First-principles data

Ga2Al2NAs3 [Cm] | PET-OMat-S (machine-learned potential) | enthalpy of formation -0.3 eV/atom
tetragonal EuPd₂As₂ [P4/mmm] | PBE (remark: without LO-TO splitting) | maximum zone-center phonon frequency (no LO-TO splitting) 205 cm^-1
hexagonal CoCu [P6̄m2] | PBEsol | lattice parameter along the a axis 2.457 angstrom | length of lattice vector c 4.162 angstrom | calculated density 9.344 g cm⁻³ | nearest-neighbor distance averaged over all atoms 2.457 angstrom | shortest Co–X distance (X in the first shell) 2.457 angstrom | maximum distance from Co to its first-shell neighbors 2.518 angstrom
cubic Zn₆MnO₈ [Fm3̄m] | SevenNet-l3i5 (machine-learned potential) (remark: without LO-TO splitting) | maximum zone-center phonon frequency (no LO-TO splitting) 538 cm^-1
tetragonal K₂HF [P4/mmm], +2% isotropic strain within the (110) plane | r2SCAN (remark: without LO-TO splitting) | maximum zone-center phonon frequency (no LO-TO splitting) 642 cm^-1
ZrTi2N3 [P-3m1], P3m1 order with 17% unlike pairs | optB86b-vdW (remark: doubtful: it includes the strain energy of another functional's geometry) | energy measured from that of the P3̄m1 ordering with an unlike-pair fraction of 33% 1.290 meV/atom
ordered WS₁.₅Se₀.₅, atomically thin sheet | PBE0@PBE (remark: doubtful) | IP 5.9 eV
orthorhombic antimony pentoxide [Cmcm] | rev-vdW-DF2 (remark: doubtful: the gap is so narrow that the bands may be crossed or inverted) | calculated band gap 0.1 eV [lab value: Sb2O5 (phase not stated): band gap 3.0 eV (anodic passive film on the metal)]
tetragonal MgCu₂O₄ [I4₁/a], pressure: 6 GPa | PBE | volume 10 A^3/atom
rhombohedral potassium niobate [R3m], uniaxially strained by -0.5% along [112̄0] | RPBE (remark: doubtful) | harmonic mean of the directional hole effective masses 1.649 m_e
tetragonal MgSnS₂ [P4mm], constrained to the CdSnS₂ lattice | PBE | calculated band gap 0.2 eV
zirconium nitride chloride, atomically thin sheet, +1.2% in-plane biaxial strain | PBEsol | calculated direct gap Eg,dir 1.680 eV
Li2IrReO6 [R3], +1% biaxial strain in the (0001) plane | SevenNet-0 (machine-learned potential) | volume 10 A^3/atom
hafnium ditelluride, atomically thin sheet | revPBE | density of electronic states g(E) within roughly 0.2 eV on either side of the Fermi level 0.286 states/eV per atom
monoclinic ordered Ge₀.₇₅Si₀.₂₅O₂ [C2/m] | PET-OMAD-S+D3(BJ) (machine-learned potential) | volume 9 A^3/atom
titanium disulfide, atomically thin sheet, constrained to the TiSe₂ lattice | PET-MAD-S 1.6 (machine-learned potential) | frequency of the lowest Γ-point optical mode (negative values denote imaginary frequencies) 64.83 cm^-1
CoSe [P63/mmc], on the lattice of TiSe | revPBE | density of electronic states g(E) within roughly 0.2 eV on either side of the Fermi level 2.014 states/eV per atom | average Fermi velocity 1.501 10⁵ m/s | spin polarization around the Fermi energy -42.97 % | largest local magnetic moment (spin contribution) 1.449 μ_B
orthorhombic SnGeSeTe [Pmm2], +1.5% isotropic strain within the (001) plane | r2SCAN | calculated direct gap Eg,dir 0.353 eV
tetragonal lithium nickel oxide [P4/mmm] | PBE | lattice parameter along the a axis 2.896 angstrom | length of lattice vector c 3.836 angstrom | calculated density 5.038 g cm⁻³ | nearest-neighbor distance averaged over all atoms 1.918 angstrom | shortest Li–X distance (X in the first shell) 1.918 angstrom | maximum distance from Li to its first-shell neighbors 2.048 angstrom [lab value: LiNiO2 (layered, R-3m): density 4.8 g/cm³ (theoretical (crystallographic) density)]
tetragonal Ca₂TaSnO₆ [P4/mmm], pressure: 2.5 GPa | SevenNet-l3i5 (machine-learned potential) | volume 13 A^3/atom
hexagonal ZrNbN₂ [P6̄m2], -1% isotropic strain within the (0001) plane | PBE | calculated band gap 0.0 eV
L11 NiCu, +2% biaxial strain in (0001), no Poisson relaxation | WC (remark: doubtful) | net magnetization 0.0 μB per atom
tetragonal Mg₈SnSiGe₂ [I4/mmm] | HSE03 | calculated direct gap Eg,dir 0.294 eV
tetragonal TiNbO₄ [P4̄m2] | revPBE | net magnetization 0.2 μB per atom
trigonal HgZnBiI [P3m1] | PET-MAD-S 1.6+D3(BJ) (machine-learned potential) (remark: without LO-TO splitting) | maximum zone-center phonon frequency (no LO-TO splitting) 195 cm^-1
rhombohedral TiCrC [R3m] | MACE-MPA-0 (machine-learned potential) | enthalpy of formation -0.4 eV/atom
La3Si2N3O4 [Immm] | MACE-MPA-0 (machine-learned potential) | volume 12 A^3/atom
triclinic KMoS₂ [P1̄], uniaxially strained by -2% along [100] | PBEsol | calculated band gap 0.9 eV
monoclinic Ag₂Cu₃NiSn₂ [Pm], -3% isotropic strain within the (100) plane | WC | density of electronic states g(E) within roughly 0.2 eV on either side of the Fermi level 0.359 states/eV per atom
trigonal CdZnSeTe [P3m1], +3% biaxial strain in (101̄0), no Poisson relaxation | Stillinger-Weber (force field) | total energy per atom referenced to zero strain 19.69 meV/atom | ⟨σ∥⟩ (tension positive) 3.577 GPa
tetragonal WRuN [I4̄m2] | PBE | density of electronic states g(E) within roughly 0.2 eV on either side of the Fermi level 0.753 states/eV per atom
hexagonal Ca₂CoGe₃ [P6/mmm] | PBE | largest local magnetic moment (spin contribution) 1.450 μ_B